First-principles data

crystal; case; theory; remark; result
(Ca, Ti) co-doped layered hexagonal AlN with 16.7% Ca and 16.7% Ti on the cation sites, layers held flat; clamped to the wurtzite phase's (0001) plane at +1% biaxial strain, one quasi-random Al32Ca8Ti8N48 cell; LDA; not checked against measurements; "a-axis length 3.261 Å; c 4.422 Å"
(K, Ta) co-doped Ruddlesden-Popper Sr4Ti3O10 (2 K on Sr sites and 2 Ta on Ti sites per 2 formula units); lowest arrangement found, stress-free, space group C2, the ideal Ruddlesden-Popper cell's axes a ≤ b; PBEsol; "not checked against measurements; the Ruddlesden-Popper cell can't hold tilts that may lower it"; "unit-cell dimension a 3.903 Å; b 3.903 Å; lattice constant c 28.725 Å; formula unit volume Vfu 218.77 Å^3; average bond angle at the anions bridging octahedra 169.2 °"